First-principles data

H₁₀N₂Pb₅Te₂ (space group C2/c) (external pressure of 6 GPa) was studied in HSE, where its calculated smallest direct gap equals 1.159 eV and its hole mass (harmonic mean over directions) equals 0.652 m_e.
Within B1WC, B₃InN₄ (space group Amm2) (ε_biax = +0.75% in the (010) plane) is found to have a calculated smallest direct gap of 2.118 eV.
MgGaAlSe2STe (space group P1) was studied in r²SCAN0, where its calculated smallest direct gap equals 3.893 eV.
C₈H₆N₂O₂Se₄ (space group P1̄) (external pressure of 1.5 GPa) was studied in HSE06+D3(BJ), where its calculated smallest direct gap equals 1.097 eV and its hole mass (harmonic mean over directions) equals 0.383 m_e.
α-tin monoxide (space group P4/nmm) was studied in HISS, where its calculated smallest direct gap equals 2.966 eV. In the lab, it shows a smallest direct gap of 2.27 eV.
Within r²SCAN0, Al₂AsGa₂P₃ (space group P3m1) is found to have a calculated smallest direct gap of 3.117 eV.
Within HSE06+D3, SSe₇Sn₃Ti (space group P3m1) is found to have a calculated smallest direct gap of 0.968 eV.
Within HSE, AgLaO₂ (space group P6₃/mmc) is found to have a calculated smallest direct gap of 4.253 eV.
CdO₆Sc₂Sn (space group R3) (uniaxially strained by -0.5% along [0001]) was studied in GGA-PBEsol, where its calculated smallest direct gap equals 2.662 eV.
Be₂Mg₂PbTe₅ (space group R3m) was studied in MGGAC, where its calculated smallest direct gap equals 1.540 eV.
Within GW (G₀W₀@PBE), scandium chloride (ScCl₃) (space group P6₃/m) is found to have a calculated smallest direct gap of 5.916 eV.
AlGa₄N₈ScY₂ (space group Amm2) (uniaxially strained by -2% along [001]) was studied in HSE, where its calculated smallest direct gap equals 2.998 eV and its median energy of the optical transitions equals 7.657 eV.